Calculated properties

* initially bare Ir(111), after adsorbing 11.8 I per nm², reaction I(g) → I(surface), 0.76 nm² cell: r2SCAN+rVV10 (remark: this method missed its lab check; a rebuilt layer, which a real surface needn't reach) average reaction energy from zero to this coverage -2.12 eV
* amorphous SiO2 with F (rearranged, 5.5 HF adsorbed per nm²), reaction HF(g) → HF(surface, split or whole), cell area 1.45 nm²: HSE06//r2SCAN+rVV10 (remark: not checked against measurements; a rebuilt layer, which a real surface needn't reach; one patch of a glass that a learned potential made) average reaction energy from zero to this coverage -0.62 eV, incremental reaction energy, averaged from 4.1 per nm² up to this coverage -0.72 eV
* H-passivated Si(110) slab, one H per top Si atom, with 1.6 HCl per square nanometre adsorbed on it, reaction HCl(g) → HCl(surface, split or whole), cell area 1.25 nm²: r2SCAN+rVV10 (remark: this method missed its lab check on metals; a rebuilt layer, which a real surface needn't reach) average reaction energy from zero to this coverage -0.69 eV, incremental reaction energy, averaged from 0.8 per nm² up to this coverage -0.92 eV
* Al(111) slab, initially bare, with O surface coverage of 29.0 atoms per square nanometre, reaction H2O(g) → O(surface) + H2(g), cell area 0.83 nm²: RPBE//r2SCAN+rVV10 (remark: r2SCAN+rVV10 missed its lab check; a rebuilt layer, which a real surface needn't reach) average reaction energy from zero to this coverage -1.93 eV
* initially bare Cu(110), after adsorbing 8.4 Br per nm², reaction HBr(g) → Br(surface) + 1/2 H2(g), 0.72 nm² cell: r2SCAN+rVV10 (remark: this method missed its lab check) average reaction energy from zero to this coverage -1.59 eV
* restructured pre-fluorinated monoclinic ZrO2(-111) carrying F, following adsorption of 0.8 HF molecules per nm², reaction HF(g) → HF(surface, split or whole), cell area 1.33 nm²: HSE06//r2SCAN+rVV10 (remark: not checked against measurements; a rebuilt layer, which a real surface needn't reach) average reaction energy from zero to this coverage -0.77 eV
* rearranged form of bare monoclinic HfO2(001), after replacing 2.8 O per nm² by 2 Cl each, reaction O(surface) + Cl2(g) → 2 Cl(surface) + 1/2 O2(g), 1.05 nm² cell: HSE06//r2SCAN+rVV10 (remark: not checked against measurements; a rebuilt layer, which a real surface needn't reach) average reaction energy from zero to this coverage -0.98 eV
* AlN(10-10), with one OH on each top Al and one H on each top N, after replacing 1.1 OH per nm² by Cl, reaction OH(surface) + HCl(g) → Cl(surface) + H2O(g), cell area 0.93 nm²: rev-vdW-DF2//r2SCAN+rVV10 (remark: not checked against measurements; the starting surface has a lower form) average reaction energy from zero to this coverage -0.17 eV
* Si0.5Ge0.5(100)-(2×1) with one H per dimer atom, after taking up 4.9 HCl per nm², reaction HCl(g) → HCl(surface, split or whole), cell area 1.23 nm²: RPBE//r2SCAN+rVV10 (remark: r2SCAN+rVV10 missed its lab check on metals; a rebuilt layer, which a real surface needn't reach; one random arrangement of the alloy) average reaction energy from zero to this coverage -0.33 eV, incremental reaction energy, averaged from 3.3 per nm² up to this coverage -0.26 eV
* initially bare amorphous InGaZnO4, after adsorbing 3.4 H per nm², reaction H(g) → H(surface), 1.16 nm² cell: HSE06//r2SCAN+rVV10 (remark: not checked against measurements; a rebuilt layer, which a real surface needn't reach; one patch of a glass that a learned potential made) average reaction energy from zero to this coverage -3.10 eV
* Br-substituted anatase TiO2(101), with 2.6 O/nm² of the initially bare surface replaced by 2 Br per O, reaction O(surface) + 2 HBr(g) → 2 Br(surface) + H2O(g), cell area 1.16 nm²: HSE06//r2SCAN+rVV10 (remark: not checked against measurements) average reaction energy from zero to this coverage -0.70 eV, incremental reaction energy, averaged from 1.7 per nm² up to this coverage -0.67 eV
* MgO(111) pre-hydroxylated to 13.1 bridging OH/nm², with 13.1 OH/nm² subsequently displaced by Cl, reaction OH(surface) + HCl(g) → Cl(surface) + H2O(g), cell area 0.92 nm²: HSE06//r2SCAN+rVV10 (remark: not checked against measurements; a rebuilt layer, which a real surface needn't reach) average reaction energy from zero to this coverage 0.27 eV, incremental reaction energy, averaged from 9.8 per nm² up to this coverage 0.10 eV
* reconstructed clean β-Ga2O3(010) surface after adsorption of 2.9 HCl molecules per nm², reaction HCl(g) → HCl(surface, split or whole), cell area 1.37 nm²: rev-vdW-DF2//r2SCAN+rVV10 (remark: not checked against measurements) average reaction energy from zero to this coverage -2.14 eV, incremental reaction energy, averaged from 0.7 per nm² up to this coverage -2.17 eV
* Cl adsorbed on clean InP(110), coverage 8.2 nm⁻², reaction HCl(g) → Cl(surface) + 1/2 H2(g), cell area 1.47 nm²: r2SCAN+rVV10 (remark: this method missed its lab check on metals; a rebuilt layer, which a real surface needn't reach) average reaction energy from zero to this coverage -0.85 eV
* fluorinated α-Al2O3(0001) [15.3 bridging F nm⁻², 4.4 O nm⁻² → 2 F each], reaction O(surface) + 2 HF(g) → 2 F(surface) + H2O(g), cell area 1.37 nm²: HSE06//r2SCAN+rVV10 (remark: not checked against measurements; a rebuilt layer, which a real surface needn't reach) average reaction energy from zero to this coverage -0.62 eV, incremental reaction energy, averaged from 2.9 per nm² up to this coverage -0.99 eV
* rearranged bare β-Si3N4(0001) after 3-for-1 replacement of nitrogen by chlorine (0.7 N replaced per nm²), reaction N(surface) + 3/2 Cl2(g) → 3 Cl(surface) + 1/2 N2(g), cell area 1.50 nm²: HSE06//r2SCAN+rVV10 (remark: not checked against measurements; a rebuilt layer, which a real surface needn't reach; its edge-sharing tetrahedra may be unusually reactive) average reaction energy from zero to this coverage -8.07 eV